{"compound": "low-density non-crystalline InGaZnO4 (mass density 5.24 g/cm³)", "system": "O atom (bonded to 1 In, 2 Ga and 1 Zn; 3.69 Å from the defect) at an O vacancy (charge 0; the missing O was bonded to 1 Ga and 2 Zn; nearest metals Zn at 1.4 Å, Zn at 1.6 Å, Ga at 1.6 Å, Zn at 3.5 Å and Ga at 3.6 Å)", "method": "HSE06 on r2SCAN geometries", "remark": "such values missed their lab check; a learned potential made the glass", "¹⁷O C_Q [MHz]": 4.02}
{"compound": "amorphous indium-gallium oxide (1:2 In:Ga)", "system": "O atom (bonded to 2 In and 1 Ga; 2.71 Å from the defect) at interstitial H (charge -1; as H on metal; nearest metals In at 1.8 Å, In at 2.0 Å, Ga at 2.8 Å, In at 3.0 Å and In at 3.6 Å)", "method": "r²SCAN", "remark": "such values missed their lab check; a learned potential made the glass; usually not the lowest form at this charge; includes a lasting rearrangement of the glass", "¹⁷O C_Q [MHz]": 4.13, "asymmetry parameter of the nuclear quadrupole interaction": 0.38}